Task: estimate the r²SCAN+rVV10 on rev-vdW-DF2 geometries result for an ordered monolayer of the amine C18H39N (R-NH2 → RNH2*, R = octadecyl) on pristine (111) facet of Rh (remark: this kind of calculation missed its lab check).
Answer: grafting density σ with minimum energy per molecule (σ = 4.02, 4.6 or 5.36) 4.02 molecules/nm²

Q: What does r²SCAN give for wurtzite-structure CdS (P6₃mc) with an Br concentration of 1.2×10²¹ cm⁻³, i.e. 6.25% of the S replaced (ordered neutral dopants, r2SCAN+rVV10 lattice parameters of the pristine host, spin-orbit coupling neglected) (remark: not checked against measurements)?
A: The electron Fermi energy (EF − Ec) from the unperturbed host band structure at the same carrier concentration is 1.348 eV and the Fermi-level density of states N(EF) for the same number of electrons in rigid host bands is 2.3e+21 per eV per cm³.

Task: estimate the HSE06-D3(BJ)//r²SCAN+rVV10 result for the reaction GaCl2* + H* → GaCl* + HCl(g) (elimination from an adsorbed fragment; the group's Cl leaves with the other site's H) at two bonded surface atoms (In-H and N-GaCl2) on otherwise clean InN(10-10) (1.61 nm² cell) (remark: not checked against measurements; the products lie above the transition state; the saddle covers only part of the step; the surface rearranged as it relaxed).
Answer: activation energy Ea 0.24 eV and ΔE‡_overall, largest rise from any state to a subsequent one, desorption step included 2.06 eV

Q: What does r²SCAN give for MgZnO2 (Pmc2₁) with Hf replacing 3.12% of the Mg atoms, a dopant density of 6.6×10²⁰ cm⁻³ (non-SOC calculation, ordered alloy host at its undoped r2SCAN lattice constants, periodic neutral impurity array) (remark: the same calculation in HSE06 missed its lab check)?
A: The calculated carrier-induced bandgap shift at matched electron density (undoped host, uniform neutralising background) is -0.030 eV, the absorption-edge blueshift for the pristine host with as many added electrons and a uniform compensating background is 1.085 eV, the optical effective mass of the undoped host with the same number of electrons added in a jellium background is 0.504 m_e and the bare plasma energy of the jellium-doped host at the same electron density is 1.90 eV.

Q: What does r²SCAN molecular dynamics give for a recoiling Sb atom in AlSb in F-43m (bonded to 4 Al, 144-atom cell at 0 K, kicked along [-0.2 -1 -0.57], 29° from pointing at a bonded neighbour, on a line that passes 1.3 Å from the Al atom 2.3 Å ahead, one trajectory after a recoil of 17.2 eV)?
A: The recoil atom displacement after 75.99 fs is 2.70 Å, the recoil atom displacement after 117.63 fs is 3.27 Å, the recoil atom displacement after 171.2 fs is 3.57 Å, the recoil atom displacement after 258.86 fs is 3.32 Å, the recoil atom displacement after 385.47 fs is 2.49 Å and the recoil atom displacement after 577.49 fs is 0.63 Å.

Q: What does rev-vdW-DF2 give for the reaction AlH3(N(CH3)3)* → AlH3* + N(CH3)3* on Al/Ir-terminated IrAl(110) precovered with 3.9 Al per nm² (1.02 nm² cell) (remark: this method missed its lab check on clean surfaces' barriers; the surface itself rearranges; the barrier may be far too high, as the path may not begin at the reactant's lowest pose; only an estimate, as no saddle converged)?
A: The activation energy from the adsorbed reactant is 0.84 eV.

Q: What does HISS give for the point defect Cr_B in c-BN (total magnetization (μB): 2 for q = +1, 3 for q = 0) (remark: such values missed their lab check)?
A: The vertical luminescence energy for conduction-band electron capture, initial defect charge +1 is 2.99 eV, the vertical absorption energy for exciting an electron from the defect at charge 0 to the conduction band is 4.42 eV, the Eem for hole capture at q = 0 (vertical, if radiative) is 2.24 eV and the vertical optical ionization energy, hole to the valence band, initial charge state +1 is 3.66 eV.

Q: What does PBEsol on rescaled r²SCAN geometries give for (110) cleavage of Ce1 O2 in #225 (fluorite structure, stepped cleavage in a 3.85 Å × 10.88 Å in-plane supercell) (remark: not checked against measurements; may depend on the slab's thickness)?
A: The relaxed cleavage energy (sum over both faces, most stable structure found in r2SCAN) is 2.08 J/m².

Q: What does r²SCAN+rVV10 give for a free-standing ZrO2 slab (parent phase: antipolar orthorhombic Pbca, orientation: (001), cation layers: 6) (indexed to lattice parameters 10.1, 5.3 and 5.1 Å, clean slab, each 53 Å² surface cell containing 1 O vacancy and 1 Sr on second-cation-layer Zr sites) (remark: not checked against measurements; includes a lasting rearrangement of the host)?
A: The energy to dissolve NaCl-structure SrO in the host and precipitate monoclinic ZrO2 is -0.180 eV per Sr and the doping-induced shift of the dopant-side vacuum level relative to the far-side vacuum level is 1.95 eV.

Task: estimate the DD-PBE0 on HSE06 geometries result for the point defect Hg_Sn in rutile SnO2 in #136 (charge -1, spin 1/2, about C2h symmetry, nucleus: Sn with 6 O at 2.03 to 2.08 Å, 3.72 Å from the atom with the most spin, mean of 2 alike).
Answer: atomic spin population (Voronoi partitioning) 0.001 electrons

Q: What does r²SCAN give for an O atom (bonded to 4 In; 3.35 Å from the defect) at interstitial H (charge -1; as a hydroxyl; nearest metals Zn at 2.6 Å, In at 2.9 Å, In at 2.9 Å, Ga at 3.0 Å and In at 3.1 Å) in non-crystalline In–Ga–Zn oxide with [In]:[Ga]:[Zn] = 3:1:1 (remark: such values missed their lab check; a learned potential made the glass; it may ionize in a larger cell; metals trap two of the electrons, and in HSE06 such forms are almost never as stable as charge +1)?
A: The C_Q (e²qQ/h) of ¹⁷O is 2.14 MHz and the ηQ is 0.86.

Q: What does HSE06 give for Ca on Zr's site next to N on O's site in monoclinic ZrO2 in P21/c (charge +2, spin 1/2, on the O site with 3 Zr at a mean 2.09 Å, about C1 symmetry, nucleus: Zr with 7 O at 2.04 to 2.32 Å, 3.12 Å from the atom with the most spin)?
A: The quadrupolar coupling constant of ⁹¹Zr is -37.3 MHz, the quadrupolar asymmetry parameter ηQ is 0.39, the atomic spin population (Voronoi partitioning) is 0.009 electrons, the atomic s spin population ρs (PAW sphere) is 0.002 electrons, the PAW-sphere p spin population of the atom is 0.001 electrons and the d-orbital spin population in the atom's PAW sphere is 0.005 electrons.

Q: What does G0W0@ωB97X-D3(BJ)//ωB97X-D3(BJ) give for gaseous Me2CO (name: acetone) (remark: not checked against measurements)?
A: The electron binding energy of occupied level 10, numbered downward from the highest with degenerate levels taken together is 23.4 eV, the electron binding energy of occupied level 11, numbered downward from the highest with degenerate levels taken together is 24.9 eV and the electron binding energy of occupied level 12, numbered downward from the highest with degenerate levels taken together is 32.1 eV.

Q: What does LAK with a full core hole on r²SCAN geometries give for an O atom (neighbours Zn at 1.95 Å (which has 4 O), Zn at 1.97 Å (4 O), Zn at 2.08 Å (5 O), Zn at 2.12 Å (5 O)) in a-InZnO (In:Zn = 1:3) (defect-free, quenched sample 7, rearranged to a lower-energy structure, broadened by 1 eV, energy axis aligned to the experimental ZnO peak) (remark: such values missed their lab check; a learned potential made the glass)?
A: The oxygen K-edge XAS onset (0.25 Mb cross-section threshold) is 531.52 eV, the center of gravity of the O K-edge absorption from 528 to 548 eV is 538.52 eV, the energy of the 1st of 2 peaks in the oxygen K-edge X-ray absorption spectrum is 534.0 eV and the energy of the 2nd of 2 peaks in the O K-edge XANES is 540.2 eV.

Task: estimate the HSE06 result for the (Ti_Hf–Al_Hf) defect complex in polar orthorhombic HfO2 in #29 (most stable geometry for each charge state) (remark: not checked against measurements).
Answer: formation energy change ΔE_form at the VBM for defect charge -1 and a -1.5% hydrostatic change in cell volume -110 meV, formation energy change ΔE_form at the VBM for defect charge -1 and a +1.5% hydrostatic change in cell volume 70 meV, ΔE_form (-2% biaxial strain, (001) plane, q = -1, EF at VBM) -344 meV, ΔE_form (+2% biaxial strain, (001) plane, q = -1, EF at VBM) 16 meV, change in defect formation energy at -1% strain under uniaxial stress along [100], charge state -1, Fermi level at the VBM 19 meV and change in defect formation energy at +1% strain under uniaxial stress along [100], charge state -1, Fermi level at the VBM -55 meV

Q: What does HSE06 on r²SCAN+rVV10 geometries give for rock-salt AlN co-doped with 8.33 at.% Sr and 8.33 at.% Sn (cation basis) (fully relaxed, single Al40Sr4Sn4N48 SQS) (remark: this method missed its lab check)?
A: The calculated bandgap (counting any defect levels) is 4.39 eV.

Task: estimate the PBEsol (partly with r²SCAN force constants) + T-matrix and Boltzmann transport result for the point defect Mn_Ge in diamond-cubic Ge (defect conc. 1E20/cm³, zero charge, 3 unpaired e⁻) (remark: the same calculation in r2SCAN missed its lab check; leaves out scattering by the defect's spin or reorientation; from a small supercell, whose images affect the defect strongly; the host's gap nearly or wholly closes in this functional).
Answer: mean rate of pure mass-difference scattering of phonons by defects at 0.5 THz 0.00083 ns⁻¹, mean rate of pure mass-difference scattering of phonons by defects at 1 THz 0.015 ns⁻¹, mean rate of pure mass-difference scattering of phonons by defects at 1.5 THz 0.13 ns⁻¹, mean rate of pure mass-difference scattering of phonons by defects at 2 THz 0.97 ns⁻¹, mean rate of pure mass-difference scattering of phonons by defects at 3 THz 2.6 ns⁻¹ and mean rate of pure mass-difference scattering of phonons by defects at 4 THz 0.56 ns⁻¹

Q: What does HSE06 give for In_As close to the HfO2–InAs(001) interface, InAs In-terminated (1.1 Å into the InAs from interface 2, the lower cation-terminated (001) face of InAs against HfO2, at a site bonded to 4 In) (remark: one site in one model; one charge is only metastable; includes a wider rearrangement of the stack; not converged with the cell's size; this method missed its lab check; includes rebonding)?
A: The ε_vert(+3→+2) − E_VBM(InAs) is 0.80 eV, the ionic relaxation energy in charge state +2 after a vertical transition from charge state +3 is 0.90 eV and the mass-weighted structural difference between the equilibrium geometries in charge states +3 and +2 is 22.7 amu^½ Å.

Task: estimate the r²SCAN-D4//ωB97X-D3(BJ) result for the complex formed between CoH(PF3)4 and CH3 prior to the gas-phase abstraction yielding Co(PF3)4 and CH4 (multiplicity = 2) (remark: not checked against measurements).
Answer: enthalpy minus the summed enthalpies of the isolated reactants, all at 298 K -6.5 kJ mol⁻¹

Q: What does PBEsol give for wz-GaN with a cation-site In concentration of 8.33% (ε = -2% (biaxial), (0001) film, Ga44In4N48 SQS supercell, collective wurtzite-to-wurtzite inversion via the layered-hexagonal geometry) (remark: the same calculation in r2SCAN+rVV10 missed its lab check; real films switch at far lower fields)?
A: The theoretical intrinsic coercivity from the steepest slope of the polarization-reversal path, forward is 51.3 MV/cm and the backward-switching intrinsic Ec, from the steepest gradient of the energy–polarization path is 51.2 MV/cm.

Task: estimate the rev-vdW-DF2//r²SCAN+rVV10 result for CF2 on am-Ta2O5 with a surface OH concentration of 4.7×10¹⁴ cm⁻² (molecularly adsorbed at 0.79 per nm²) (remark: not checked against measurements; one small patch, and a learned potential made the glass; the surface is metastable, as it has a lower form; at best metastable, as a reacted form is lower in r2SCAN+rVV10; a bond of the surface opens).
Answer: adsorption energy, defined as E(adsorbate/surface) − E(surface) − E(free adsorbate) -1.24 eV

Task: estimate the HISS result for a Ge dangling bond (backed by two Ge and one O) near the interface of Al2O3 on Ge(001) (0.9 Å into the Ge from interface 1, the upper (001) face of Ge against Al2O3, total charge 0, reaction: Ge• + H2 → Ge-H + H) (remark: one path at one site in one model; not checked against measurements).
Answer: ΔE of reaction, isolated reactants to isolated products 1.32 eV

Task: estimate the r²SCAN+rVV10 result for antipolar orthorhombic (Pbca) HfO2 with Y on 12.5% of the cation sites and compensating vacancies on 3.12% of the O sites (clamped to the polar phase's (001) plane at 0% biaxial strain, in its own lowest orientation, one quasi-random Hf28Y4O62 cell).
Answer: crystal volume per cation-sublattice site 33.83 Å^3 and mean in-plane stress (tensile positive) 0.8 GPa

Q: What does r²SCAN give for Mg and Ti co-doped wurtzite AlN (8.33% and 8.33% of cation sites, respectively) (ε = -1% (biaxial), (0001) film, Al40Mg4Ti4N48 SQS supercell, collective wurtzite-to-wurtzite inversion via the layered-hexagonal geometry) (remark: the same calculation in r2SCAN+rVV10 missed its lab check; real films switch at far lower fields)?
A: The theoretical intrinsic coercivity from the steepest slope of the polarization-reversal path, forward is 35.2 MV/cm and the backward-switching intrinsic Ec, from the steepest gradient of the energy–polarization path is 33.9 MV/cm.